Simulation summary

r2SCAN meta-GGA predicts that Sn2CN4 (space group Aea2) (+2.4% uniaxial strain along [001], other dimensions held) has a mean distance to the nearest neighbour of 1.676 Å, a shortest distance from N to its first shell of neighbours of 1.214 Å and a longest distance from N to its first shell of neighbours of 2.046 Å.
r2SCAN meta-GGA gives MnPd2PtO6 (space group Cmmm) (+1.5% biaxial strain parallel to (001), zero out-of-plane strain) a mean distance to the nearest neighbour of 2.024 Å, a shortest distance from O to its first shell of neighbours of 1.961 Å and a longest distance from O to its first shell of neighbours of 2.145 Å.
r2SCAN meta-GGA gives Ba2SSe (space group P4/mmm) (on the lattice of Sr2SSe) a mean distance to the nearest neighbour of 3.081 Å and a mean distance from the Ba site to its 6 nearest neighbours of 3.081 Å.
r2SCAN meta-GGA gives Cu6Ge2S (space group P-62m) (on the lattice of Pd6Ge2S) (remark: doubtful) a mean distance to the nearest neighbour of 2.539 Å.
HSE06 hybrid DFT gives K5AuO2Se (space group P4/mmm) (with the lattice vectors of K5AuO2Te) a mean distance to the nearest neighbour of 2.565 Å and a mean distance from the Se site to its 12 nearest neighbours of 3.644 Å.
DFT (PBEsol) predicts that Ta9Sn2Pb (space group C2/m) (-3.6% biaxial strain parallel to (100), zero out-of-plane strain) has a mean distance to the nearest neighbour of 2.781 Å, a shortest distance from Pb to its first shell of neighbours of 2.837 Å and a longest distance from Pb to its first shell of neighbours of 3.093 Å.
r2SCAN meta-GGA gives Zr3MoAu2 (space group P4/mmm) (with the lattice vectors of Zr3MoRh2) a mean distance to the nearest neighbour of 2.839 Å and a mean distance from the Au site to its 14 nearest neighbours of 3.070 Å.
r2SCAN meta-GGA predicts that Nb2TiAu2 (space group I4/mmm) (with the lattice vectors of Nb2VAu2) has a mean distance to the nearest neighbour of 2.788 Å and a mean distance from the Ti site to its 14 nearest neighbours of 2.971 Å.
r2SCAN meta-GGA predicts that ordered SnS0.375Se0.5Te0.125 (space group R3m) (with the lattice vectors of Ge8S3Se4Te) has a mean distance to the nearest neighbour of 2.841 Å and a mean distance from the Sn site to its first shell of neighbours of 2.853 Å.
r2SCAN meta-GGA predicts that YRhTe (space group F-43m) (-2.4% biaxial strain in the (111) plane, other dimensions held) has a mean distance to the nearest neighbour of 2.760 Å, a shortest distance from Te to its first shell of neighbours of 2.759 Å and a longest distance from Te to its first shell of neighbours of 2.808 Å.
DFT (PBEsol) predicts that GdSeF (space group P4/nmm) (with the lattice vectors of GdSF) has a mean distance to the nearest neighbour of 2.553 Å and a mean distance from the Se site to its 13 nearest neighbours of 3.064 Å.
r2SCAN meta-GGA predicts that SnPbGe2Si8 (space group P1) (+2.4% biaxial strain parallel to (010), zero out-of-plane strain) has a mean distance to the nearest neighbour of 2.436 Å, a shortest distance from Ge to its first shell of neighbours of 2.437 Å and a longest distance from Ge to its first shell of neighbours of 2.758 Å.
r2SCAN meta-GGA gives Ru2W3C2N3 (space group P-6m2) (on the lattice of Nb2W3C2N3) a mean distance to the nearest neighbour of 2.181 Å and a mean distance from the Ru site to its 6 nearest neighbours of 2.235 Å.
HSE06 hybrid DFT predicts that Li3AsSe3S (space group Cm) (with the lattice vectors of Li3SbSe3S) has a mean distance to the nearest neighbour of 2.361 Å and a mean distance from the As site to its 4 nearest neighbours of 2.300 Å.
r2SCAN meta-GGA predicts that phi-AgIn2 (space group I4/mcm) (-4.5% biaxial strain parallel to (110), zero out-of-plane strain) has a mean distance to the nearest neighbour of 2.834 Å, a shortest distance from Ag to its first shell of neighbours of 2.739 Å and a longest distance from Ag to its first shell of neighbours of 2.913 Å.
r2SCAN meta-GGA gives CdSiO3 (space group Ibam) (on the lattice of ZnSiO3) a mean distance to the nearest neighbour of 1.728 Å and a mean distance from the Cd site to its 4 nearest neighbours of 2.158 Å.